Computed values

ScCo3B2 in P6/mmm, +2.25% shear strain between [11-20] and [0001] by DFT (r2SCAN) => electronic density of states near the Fermi level (within about 0.2 eV) 0.505 states/eV per atom, energy relative to the unstrained structure 2.589 meV atom⁻¹, shear component of the stress tensor 3.663 GPa
TaMoS2Se2, free-standing 2D crystal, +4% uniaxial strain along the shortest lattice vector by DFT (LDA) => electronic density of states near the Fermi level (within about 0.2 eV) 0.520 states/eV per atom
Ba2BiCl in R-3m, #166 by DFT (PBEsol) => bulk elastic modulus 21 GPa
Ti4GaSiC2 in P-6m2, #187, at the lattice parameters of Ti4CdSiC2 by DFT (r2SCAN) => nearest-neighbor distance averaged over all atoms 2.303 Å, average nearest-neighbor distance at the 12-coordinate Ga site 2.997 Å
Na2PbI4 in Imma, #74, ordered Imma structure with 62% unlike-atom pairs by B1WC (remark: doubtful: it includes the strain energy of another functional's geometry) => ΔE vs. Cmmm order 57.27 meV atom⁻¹
Mo2RuCo in P4/mmm, #123 by BLYP (remark: doubtful: it includes the strain energy of another functional's geometry) => E_f 0.07 eV atom⁻¹
AcMnTeO6 in P-31c, #163 by hybrid DFT (HSE06) => highest spin moment of any atom 3.764 μB
HgZn6Se7 in R3m, #160 by hybrid DFT (HSE06) => calculated direct gap Eg,dir 1.319 eV